[hybrid DFT (HSE06)] AlNaS2 (space group #166), on the lattice of AgAlS2: mean electron effective mass = 0.31 m_e
[TASK] ordered CaSn0.5Ge0.5O3 (space group #87): mean electron effective mass = 0.36 m_e
[DFT (r2SCAN)] Zr4Fe2Pt2SbAs3 (space group C2), -3% biaxial strain in the (100) plane (remark: doubtful): mean electron effective mass = 0.64 m_e
[hybrid DFT (HSE06)] GaAl7P2As6 (space group Pm) (remark: doubtful): mean electron effective mass = 0.32 m_e